crystal  case  method  remark  result
InGaZnO4 in a low-density amorphous state at 5.24 g/cm³  O atom (bonded to 2 In, 1 Ga and 1 Zn at 1.85 to 2.25 Å), quenched structure 7, no defects  r2SCAN with semicore states  such values missed their lab check; a learned potential made the glass  quadrupole coupling C_Q of ¹⁷O -1.99 MHz
amorphous InGaZnO_x (In/Ga/Zn molar ratio 4/1/1)  O atom (bonded to 3 In and 1 Ga; 3.38 Å from the defect) at an O vacancy holding two H (charge 0; as two H on metals; the missing O was bonded to 3 In and 1 Zn; nearest metals In at 2.1 Å, In at 2.1 Å, In at 2.1 Å, In at 3.3 Å and In at 3.8 Å)  r2SCAN meta-GGA  such values missed their lab check; a learned potential made the glass; includes a lasting rearrangement of the glass  quadrupole coupling C_Q of ¹⁷O -1.89 MHz; field-gradient asymmetry η 0.53
amorphous InGaZnO_x (In/Ga/Zn molar ratio 2/1/2)  O atom (bonded to 2 In, 1 Ga and 1 Zn; 3.67 Å from the defect) at interstitial H (charge -1; as a hydroxyl; nearest metals Ga at 2.3 Å, In at 2.4 Å, In at 2.6 Å, Zn at 2.7 Å and In at 2.9 Å)  LAK on r2SCAN geometries  such values missed their lab check; a learned potential made the glass; metals trap two of the electrons, and in HSE06 such forms are almost never as stable as charge +1  quadrupole coupling C_Q of ¹⁷O -1.86 MHz
In2O3 with an amorphous structure  O atom (bonded to 3 In; 3.90 Å from the defect) at interstitial H (charge -1; as H on metal; nearest metals In at 1.7 Å, In at 2.0 Å, In at 3.0 Å, In at 3.1 Å and In at 3.1 Å)  r2SCAN meta-GGA  such values missed their lab check; a learned potential made the glass; usually not the lowest form at this charge; includes a lasting rearrangement of the glass  quadrupole coupling C_Q of ¹⁷O 4.99 MHz; field-gradient asymmetry η 0.35
amorphous InGaZnO_x (In/Ga/Zn molar ratio 3/1/2)  O atom (bonded to 1 In, 1 Ga and 1 Zn; 3.70 Å from the defect) at an O vacancy holding one H (charge -1; as H on metal; the missing O was bonded to 4 In; nearest metals In at 1.9 Å, In at 2.0 Å, In at 2.3 Å, In at 2.3 Å and Ga at 3.5 Å)  r2SCAN meta-GGA  such values missed their lab check; a learned potential made the glass; metals trap two of the electrons, and in HSE06 such forms are almost never as stable as charge +1  quadrupole coupling C_Q of ¹⁷O 3.82 MHz; field-gradient asymmetry η 0.71
amorphous InGaZnO_x (In/Ga/Zn molar ratio 4/2/3)  O atom (bonded to 1 In, 1 Ga and 1 Zn; 2.74 Å from the defect) at interstitial H (charge -1; as a hydroxyl; nearest metals Zn at 2.6 Å, In at 2.6 Å, In at 2.7 Å, Ga at 2.8 Å and Ga at 3.1 Å)  LAK on r2SCAN geometries  such values missed their lab check; a learned potential made the glass; it may ionize in a larger cell; metals trap two of the electrons, and in HSE06 such forms are almost never as stable as charge +1  quadrupole coupling C_Q of ¹⁷O 2.92 MHz
amorphous InGaZnO_x (In/Ga/Zn molar ratio 2/1/3)  O atom (bonded to 1 In and 3 Zn; 2.67 Å from the defect) at an O vacancy holding one H (charge +1; as H on metal; the missing O was bonded to 2 In and 2 Zn; nearest metals In at 1.9 Å, Zn at 1.9 Å, In at 2.4 Å, Zn at 2.4 Å and Zn at 3.7 Å)  r2SCAN meta-GGA  such values missed their lab check; a learned potential made the glass  quadrupole coupling C_Q of ¹⁷O -1.79 MHz; field-gradient asymmetry η 0.32
amorphous InGaZnO_x (In/Ga/Zn molar ratio 1/3/2)  O atom (bonded to 4 Zn; 3.75 Å from the defect) at interstitial H (charge -1; as a hydroxyl; nearest metals Ga at 2.4 Å, Zn at 2.5 Å, Zn at 2.5 Å, Zn at 2.7 Å and Ga at 2.7 Å)  LAK on r2SCAN geometries  such values missed their lab check; a learned potential made the glass; metals trap two of the electrons, and in HSE06 such forms are almost never as stable as charge +1; includes a lasting rearrangement of the glass  quadrupole coupling C_Q of ¹⁷O 2.23 MHz
amorphous InGaZnO_x (In/Ga/Zn molar ratio 1/3/6)  O atom (neighbours Ga at 1.92 Å (which has 4 O), Zn at 2.02 Å (4 O), Zn at 2.02 Å (4 O), Zn at 2.11 Å (4 O); 2.99 Å from the defect) at interstitial H (charge -1; as H on metal; nearest metals Zn at 1.6 Å, Zn at 1.7 Å, Ga at 2.3 Å, Zn at 2.9 Å and Zn at 3.0 Å)  r2SCAN meta-GGA  such values missed their lab check; a learned potential made the glass; usually not the lowest form at this charge  quadrupole coupling C_Q of ¹⁷O 3.06 MHz; field-gradient asymmetry η 0.84
amorphous InGaZnO_x (In/Ga/Zn molar ratio 2/2/1)  O atom (bonded to 1 In, 1 Ga and 1 Zn at 1.89 to 2.20 Å), quenched structure 2, no defects  HSE06 on r2SCAN geometries  such values missed their lab check; a learned potential made the glass  quadrupole coupling C_Q of ¹⁷O 3.99 MHz
amorphous InGaZnO_x (In/Ga/Zn molar ratio 1/2/1)  O atom (bonded to 1 In and 2 Ga; 3.19 Å from the defect) at an O vacancy holding two H (charge +2; as one H on metal and a hydroxyl; the missing O was bonded to 1 In, 2 Ga and 1 Zn; nearest metals Zn at 1.8 Å, In at 2.0 Å, Ga at 2.4 Å, Ga at 2.8 Å and Ga at 3.2 Å)  r2SCAN meta-GGA  such values missed their lab check; a learned potential made the glass; includes a lasting rearrangement of the glass  quadrupole coupling C_Q of ¹⁷O 5.42 MHz; field-gradient asymmetry η 0.64
amorphous InGaZnO_x (In/Ga/Zn molar ratio 10/1/1)  O atom (bonded to 4 In; 3.76 Å from the defect) at interstitial H (charge -1; as a hydroxyl; nearest metals In at 2.6 Å, Zn at 2.6 Å, In at 2.7 Å, In at 2.8 Å and Zn at 2.9 Å)  r2SCAN meta-GGA  such values missed their lab check; a learned potential made the glass; it may ionize in a larger cell; metals trap two of the electrons, and in HSE06 such forms are almost never as stable as charge +1  quadrupole coupling C_Q of ¹⁷O 1.76 MHz; field-gradient asymmetry η 0.70
In-Zn-O in the amorphous phase (In:Zn at. ratio 1:2)  O atom (bonded to 3 In and 2 Zn at 2.10 to 2.30 Å), quenched structure 2, no defects  HSE06 on r2SCAN geometries  such values missed their lab check; a learned potential made the glass  quadrupole coupling C_Q of ¹⁷O -2.09 MHz
amorphous InGaZnO_x (In/Ga/Zn molar ratio 3/1/1)  O atom (bonded to 4 In; 3.87 Å from the defect) at an O vacancy (charge 0; the missing O was bonded to 2 In, 1 Ga and 1 Zn; nearest metals In at 1.4 Å, Ga at 1.7 Å, Zn at 2.5 Å, In at 2.5 Å and In at 3.7 Å)  r2SCAN meta-GGA  such values missed their lab check; a learned potential made the glass  quadrupole coupling C_Q of ¹⁷O 1.90 MHz; field-gradient asymmetry η 0.27
In-Zn-O in the amorphous phase (In:Zn at. ratio 1:1)  O atom (bonded to 2 In and 1 Zn; to 3 In and 1 Zn without the defect; 3.74 Å from the defect) at interstitial H (charge -1; as a hydroxyl; nearest metals Zn at 2.3 Å, In at 2.5 Å, In at 2.6 Å, In at 2.8 Å and In at 2.8 Å)  LAK on r2SCAN geometries  such values missed their lab check; a learned potential made the glass; metals trap two of the electrons, and in HSE06 such forms are almost never as stable as charge +1; includes a lasting rearrangement of the glass  quadrupole coupling C_Q of ¹⁷O 1.70 MHz
amorphous Ga2O3  O atom (bonded to 3 Ga at 1.83 to 2.19 Å) (the higher in coupling of 2 such), defect-free, quenched sample 3  r2SCAN with semicore states  such values missed their lab check; a learned potential made the glass  quadrupole coupling C_Q of ¹⁷O 4.97 MHz
amorphous InGaZnO_x (In/Ga/Zn molar ratio 5/1/3)  O atom (bonded to 3 In and 1 Ga at 1.88 to 2.41 Å), quenched structure 1, no defects  HSE06 on r2SCAN geometries  such values missed their lab check; a learned potential made the glass  quadrupole coupling C_Q of ¹⁷O 3.64 MHz
amorphous In-Ga-Zn oxide (In:Ga:Zn = 5:1:6)  O atom (bonded to 2 In and 2 Zn at 1.99 to 2.15 Å) (the lower in coupling of 2 such), defect-free, quenched sample 2  r2SCAN meta-GGA  such values missed their lab check; a learned potential made the glass  quadrupole coupling C_Q of ¹⁷O -2.46 MHz; field-gradient asymmetry η 0.06
In-Zn-O in the amorphous phase (In:Zn at. ratio 1:5)  O atom (bonded to 4 Zn; 2.64 Å from the defect) at an O vacancy (charge 0; the missing O was bonded to 1 In and 3 Zn; nearest metals Zn at 1.7 Å, Zn at 1.8 Å, Zn at 2.1 Å, In at 2.2 Å and Zn at 2.9 Å)  HSE06 on r2SCAN geometries  such values missed their lab check; a learned potential made the glass; it may ionize in a larger cell  quadrupole coupling C_Q of ¹⁷O 2.85 MHz
Ga-Zn-O in the amorphous phase (Ga:Zn at. ratio 2:1)  O atom (bonded to 3 Ga; 3.24 Å from the defect) at an O vacancy (charge 0; the missing O was bonded to 2 Ga and 1 Zn; nearest metals Ga at 1.5 Å, Ga at 1.7 Å, Zn at 2.2 Å, Ga at 3.2 Å and Ga at 3.3 Å)  r2SCAN meta-GGA  such values missed their lab check; a learned potential made the glass  quadrupole coupling C_Q of ¹⁷O 5.54 MHz; field-gradient asymmetry η 0.62
In-Zn-O in the amorphous phase (In:Zn at. ratio 2:1)  O atom (bonded to 4 In; 3.42 Å from the defect) at an O vacancy (charge +2; the missing O was bonded to 3 In; nearest metals In at 2.2 Å, In at 2.2 Å, In at 2.8 Å, In at 3.3 Å and In at 3.6 Å)  HSE06 on r2SCAN geometries  such values missed their lab check; a learned potential made the glass; includes a lasting rearrangement of the glass  quadrupole coupling C_Q of ¹⁷O -2.08 MHz
amorphous InGaZnO_x (In/Ga/Zn molar ratio 2/1/1)  O atom (bonded to 3 In; 3.04 Å from the defect) at an O vacancy (charge +2; the missing O was bonded to 3 In; nearest metals In at 2.2 Å, In at 2.5 Å, Ga at 2.7 Å, Zn at 2.7 Å and Zn at 2.8 Å)  r2SCAN meta-GGA  such values missed their lab check; a learned potential made the glass; includes a lasting rearrangement of the glass  quadrupole coupling C_Q of ¹⁷O 4.30 MHz; field-gradient asymmetry η 0.53
amorphous In-Ga oxide (In:Ga = 3:1)  O atom (bonded to 4 In at 2.09 to 2.24 Å), defect-free, quenched sample 2  LAK on r2SCAN geometries  such values missed their lab check; a learned potential made the glass  quadrupole coupling C_Q of ¹⁷O 2.76 MHz
amorphous InGaZnO_x (In/Ga/Zn molar ratio 1/1/4)  O atom (bonded to 3 In and 2 Zn; to 3 In and 1 Zn without the defect; 3.17 Å from the defect) at an O vacancy holding one H (charge -1; as H on metal; the missing O was bonded to 1 In and 2 Zn; nearest metals Zn at 1.9 Å, Zn at 1.9 Å, In at 2.5 Å, Zn at 3.0 Å and Ga at 3.1 Å)  LAK on r2SCAN geometries  such values missed their lab check; a learned potential made the glass; metals trap two of the electrons, and in HSE06 such forms are almost never as stable as charge +1; includes a lasting rearrangement of the glass  quadrupole coupling C_Q of ¹⁷O -1.07 MHz